Simulation summary

non-crystalline InGaZnO4, O atom (bonded to 2 In and 1 Ga; 3.89 Å from the defect) at interstitial H (charge -1; as a hydroxyl; nearest metals Ga at 2.4 Å, Zn at 2.6 Å, In at 2.8 Å, Ga at 3.1 Å and Zn at 3.3 Å)
functional: LAK on r2SCAN geometries
remark: such values missed their lab check; a learned potential made the glass; metals trap two of the electrons, and in HSE06 such forms are almost never as stable as charge +1; includes a lasting rearrangement of the glass; the sign means little, as η is near 1
quadrupole coupling C_Q of ¹⁷O: -3.69 MHz

otherwise Cl-terminated Si(001)-(2×1) with rebonded SB steps, reaction CH3* + H* → CH4(g) (recombinative desorption) at two neighbouring rebonded atoms at a step's foot (Si-CH3 and Si-H), cell cross-section 4.73 nm² parallel to the surface
functional: HSE06-D3(BJ)//r2SCAN+rVV10
remark: r2SCAN+rVV10 missed its lab check on barriers; a state with two lone dangling bonds may have a lower, spin-polarized form
activation barrier: 3.00 eV
reverse barrier (from the adsorbed products): 0.95 eV

elementary step CCO* + * → CO* + C* on Ir(111)
functional: harmonic transition-state theory on RPBE//rev-vdW-DF2
log10 of the forward rate constant in s⁻¹ (200 °C): 7.1
log10 of the forward rate constant in s⁻¹ (300 °C): 8.1
log10 of the forward rate constant in s⁻¹ (400 °C): 8.7
log10 of the backward rate constant in s⁻¹ (300 °C, per site at unit coverages): 1.9

aqueous [Mn(NH3)2(OH)(H2O)2]⁺, trigonal bipyramidal, sextet
functional: B3LYP-D4/C-PCM with no outer waters
highest harmonic wavenumber: 3836 cm-1

H2F3⁻-induced splitting of the Si–N bond of the water-solvated silicon nitride cluster Si(NH2)2(OH)-NHSiH3, 3 extra explicit H2O, [etchant] = 1 M, associative pathway
functional: ωB97M-V/SMD//B3LYP-D4
remark: this method missed its lab check; probably overstates the barrier, as another protonated group would leave first; ωB97M-V's Si-N barriers are far below those from measured etch rates
Gibbs energy barrier at 25 °C (largest rise from the reactants or any minimum reached first): 45.5 kJ/mol
log10 of the Eyring rate per bond in s⁻¹ (25 °C, 1 mol/L of etchant): 4.8

product complex of the gas-phase silylation Rh(CH2CHCHCH2)Cp + SiH4 → Rh(CH2CHCHCH2)(SiH3) + CpH, S = 0
functional: ωB97X-D3(BJ)
Rh-C distance (bond that the reaction breaks): 2.14 Å
Rh-C Mayer bond order (bond that the reaction breaks): 2.18
H-Si distance (bond that the reaction breaks): 2.62 Å
H-Si Mayer bond order (bond that the reaction breaks): 0.00
Rh-Si distance (bond that the reaction forms): 2.35 Å
Rh-Si Mayer bond order (bond that the reaction forms): 0.77

surface reaction cyclo[C(CH2CH3)CH2CH2CHCHCH](ads) → cyclo[C(CH2CH3)CH2CHCHCHCH](ads) + H(ads) on Ru(10-15)
functional: RPBE//rev-vdW-DF2
remark: not checked against measurements
reaction energy (each species adsorbed separately): -0.21 eV

brookite TiO2 with 4 Al for Ti and 4 Sb for Ti in 8 formula units, lowest arrangement found, stress-free
functional: r2SCAN+rVV10
remark: this method missed its lab check; these methods wrongly put other TiO2 phases below rutile; the brookite cell's phonons weren't tested
energy relative to the rutile phase: 144.7 meV per formula unit

decomposition of adsorbed CCC(C)O to adsorbed CCO and adsorbed C2 on the Mo(110) surface
functional: optB88-vdW//rev-vdW-DF2
remark: the same calculation in rev-vdW-DF2 missed its lab check
activation barrier from the adsorbed reactant: 0.43 eV

reaction Rh(acac)3* + H* → Rh(acac)2* + Hacac* on Al/Rh-terminated RhAl(110), Hacac: acetylacetone (enol), acac: acetylacetonate
functional: r2SCAN+rVV10//rev-vdW-DF2
remark: this method puts whole depositions too far uphill
reaction energy (each species adsorbed separately): -2.02 eV

4H-silicon carbide (P6_3mc), N(i) center
functional: HSE06 hybrid DFT
remark: a lower state may be missing; the host's gap may be too narrow; this method missed its lab check
transition level above valence band (+1/0): 0.93 eV
transition level below conduction band (+1/0): 2.21 eV
transition level above valence band (0/-1): 2.05 eV
transition level below conduction band (0/-1): 1.09 eV

bare, unpassivated (110) RuAl, intact adsorbed HCOOH, surface coverage 1.00 nm⁻²
functional: r2SCAN on r2SCAN+rVV10 geometries
remark: at best metastable, as a reacted form is lower
work function with the adsorbate: 4.17 eV

amorphous Ga-Zn-O with Ga:Zn = 1:5, O vacancy (charge +1; the missing O was bonded to 1 Ga and 2 Zn; nearest metals Ga at 1.8 Å, Zn at 1.8 Å, Zn at 1.8 Å, Zn at 3.1 Å and Zn at 3.4 Å)
functional: LAK on r2SCAN geometries
remark: not checked against measurements; a learned potential made the glass; this form is never the stable one in HSE06
standard deviation of the whole ESR pattern from In, Ga and H hyperfine splittings: 41.6 mT
standard deviation of the whole ESR pattern from In, Ga and H hyperfine splittings (without the nucleus that adds most): 4.6 mT
participation ratio of the spin (as a share of a cell of about 150 atoms): 0.077

OH-terminated amorphous TiO2 (4.1 OH nm⁻²), reaction [C2H3O2]* + TiCl4 → Cl* + [C2H3O2]TiCl3* at a full inhibitor layer of acetic acid (bound by AcOH + OH* → C2H3O2* + H2O; 4.1 per nm²), less one molecule per cell,, 1.46 nm² supercell, gas pressure 10 Pa
functional: transition-state theory on HSE06-D3(BJ)//r2SCAN+rVV10
remark: not checked against measurements; one patch of a glass that a learned potential made; with estimated vibrations
log10 of the rate constant of the reaction from the adsorbed state in s⁻¹ (250 °C): 1.3

amorphous phosphosilicate with a 1:8 phosphorus-to-silicon atom ratio (represented by Si32P4O74), reaction Si-O + HF → Si-F + H-O of one molecule with one Si-O bond, one typical bond, r = 1.61 Å, θ(Si–O–Si) = 162°, nearest neighbors of attacked Si: 4 O, of leaving O: 2 Si
functional: PBE0-D3(BJ) on r2SCAN+rVV10 geometries
remark: the same calculation in r2SCAN+rVV10 missed its lab check on reaction energies; the glass is a bond-switching model
reaction energy (from the free gas and the empty glass, negative if favourable): -0.06 eV

wurtzite-structure ZnO, (0001) film, biaxial in-plane strain of -1%
functional: GGA-PBEsol
remark: the same calculation in r2SCAN+rVV10 missed its lab check
optical permittivity perpendicular to c: 5.26
optical permittivity along c: 5.37

fluorinated silica glass (SiOF) at 7 at.% F (simulated as Si36F8O68), reaction Si-F + HF → Si-F + HF of one molecule with one Si-F bond, one site selected for low final-state energy, d(Si–F) = 1.59 Å, attacked Si with 1 F and 3 O neighbors, leaving F with 1 Si
functional: transition-state theory on r2SCAN+rVV10
remark: not checked against measurements; the glass is a bond-switching model; no tunnelling or back reaction
log10 of the prefactor in s⁻¹ (including the zero-point term, 25 °C): 13.2
log10 of the rate constant in s⁻¹ (once the molecule is beside the bond, 400 °C): 0.4
log10 of the rate per bond in s⁻¹ (in equilibrium with the gas at 1 bar, 400 °C): -3.0
log10 of the prefactor in s⁻¹ (including the zero-point term, 400 °C): 12.5
log10 of the rate constant in s⁻¹ (once the molecule is beside the bond, 900 °C): 5.3
log10 of the rate per bond in s⁻¹ (in equilibrium with the gas at 1 bar, 900 °C): 0.7

I⁺ fragment ion production via e⁻ + VCl3I → VCl3 + I⁺ + 2e⁻ in the gas phase
functional: CCSD(T)//ωB97X-D3(BJ)
remark: not checked against measurements; some of this molecule's thresholds have a large triples correction; includes a large, rough spin-orbit shift
thermochemical threshold energy at 0 K: 12.11 eV

splitting of surface-bound CHCCHCHC into surface-bound CHCHC and CHC on the nitrogen-terminated (10-11) face of the epsilon phase of TaN
functional: harmonic transition-state theory on rev-vdW-DF2
remark: this method missed its lab check on barriers; the barrier may be far too high, as the path may not begin at the reactant's lowest pose
log10 of the forward rate constant in s⁻¹ (200 °C): -0.1
log10 of the forward rate constant in s⁻¹ (300 °C): 2.1
log10 of the forward rate constant in s⁻¹ (400 °C): 3.7
log10 of the backward rate constant in s⁻¹ (300 °C, per site at unit coverages): 0.2

amorphous SiO2 slab with 4.1 Si-bound CH3 groups per nm² of surface, etch step (*O)3Si(CH3) + HCl(g) → (*O)2SiCl(CH3) + *OH (HCl breaking the Si-O back bond), Si site, reactant r(Si-O) = 1.62, 1.64, 1.67 Å and r(Si-C) = 1.85 Å, rupture of the 1.62 Å bond, A_cell = 1.45 nm²
functional: r2SCAN+rVV10
remark: one patch of a glass that a learned potential made; one site of one small amorphous model; the saddle covers only part of the step; charges from the smooth valence density
total Bader charge of the atoms that came from the gas (at the transition state): -0.10 e

LuPtGa (Pnma), r2SCAN structure, axes b < a < c
functional: PBEsol + Boltzmann transport with a constant mean free path
remark: the same calculation in r2SCAN missed its lab check; a component's sign depends on the scattering that is assumed; so anisotropic that a polycrystal's value can lie far from the mean
ordinary weak-field Hall coefficient at 295 K (negative if electron-like) (field along a): 2.01 ×10⁻¹⁰ m³/C
ordinary weak-field Hall coefficient at 295 K (negative if electron-like) (field along b): -0.106 ×10⁻¹⁰ m³/C
ordinary weak-field Hall coefficient at 295 K (negative if electron-like) (field along c): -0.742 ×10⁻¹⁰ m³/C
ordinary weak-field Hall coefficient at 295 K (negative if electron-like) (averaged over directions): 0.387 ×10⁻¹⁰ m³/C

rhodium (Rh) (Fm-3m), vacancy-trapped phosphorus, phosphorus with 12 Rh in its first coordination shell
functional: RPBE on rescaled r2SCAN geometries
remark: not checked against measurements
binding energy of interstitial P to the vacancy (positive if they attract, without zero-point energy): 2.44 eV

Co native oxide surface model: wurtzite CoO(0001), 5.7 OH/nm², all bridging, MoCl5 adsorbed on a full inhibitor layer of acetic acid (bound by AcOH + OH* → C2H3O2* + H2O; 5.7 per nm²), less one molecule per cell,, cell footprint 1.40 nm²
functional: optB88-vdW//r2SCAN+rVV10
remark: not checked against measurements; it binds more strongly between the inhibitors; this method nearly closes the oxide's gap
molecular adsorption energy (negative if bound): -1.51 eV

OSG (SiCOH) with a Si-CH2-Si to Si-O-Si ratio of 1:3 (Si32C16O48H32 cell), one Xe atom
functional: transition-state theory on r2SCAN+rVV10
remark: not checked against measurements; the glass is a bond-switching model; uncertain by an order of magnitude or more; a real film may be far more permeable
log10 of the permeability in mol/(m s Pa) (dilute gas, 200 °C, median over 5 cells): -29.4
log10 of the permeability in mol/(m s Pa) (dilute gas, 400 °C, median over 5 cells): -24.9